Cr2C (No. 162), wavelength: 633, thickness: 10
functional: GGA-PBEsol
mean absorption of a small sphere in water from 400 to 700 nm: 11.9 μm² per μm³
mean absorption of a small sphere in water from 700 to 1350 nm: 4.0 μm² per μm³
mean ε2 of the transitions between bands from 800 to 2500 nm: 51.4

ordered SiTe0.5Se0.5 (No. 6), wavelength: 633, thickness: 10
functional: GGA-PBEsol
mean absorption of a small sphere in water from 400 to 700 nm: 11.6 μm² per μm³
mean absorption of a small sphere in water from 700 to 1350 nm: 1.9 μm² per μm³
mean ε2 of the transitions between bands from 800 to 2500 nm: 80.1

CaIn2Bi2 (P63/mmc)
functional: r²SCAN
mean absorption of a small sphere in water from 400 to 700 nm: 8.5 μm² per μm³

Ca2NiSi (No. 62)
functional: r²SCAN
mean absorption of a small sphere in water from 400 to 700 nm: 21.4 μm² per μm³

Ho4C2As (No. 63)
functional: r²SCAN
mean absorption of a small sphere in water from 400 to 700 nm: 11.8 μm² per μm³

Cu2ZnSnTe3Se (No. 8)
functional: r2SCAN+rVV10
mean absorption of a small sphere in water from 400 to 700 nm: 7.5 μm² per μm³

Sb10Te3 (R-3m)
functional: r²SCAN
mean absorption of a small sphere in water from 400 to 700 nm: 7.4 μm² per μm³

Bi3Cu2Sb3O14 (No. 166)
functional: r2SCAN+rVV10
mean absorption of a small sphere in water from 400 to 700 nm: 1.4 μm² per μm³

Sc2Mo (No. 139), wavelength: 633, thickness: 10
functional: GGA-PBEsol
mean absorption of a small sphere in water from 400 to 700 nm: 14.6 μm² per μm³
mean absorption of a small sphere in water from 700 to 1350 nm: 5.5 μm² per μm³
mean ε2 of the transitions between bands from 800 to 2500 nm: 34.9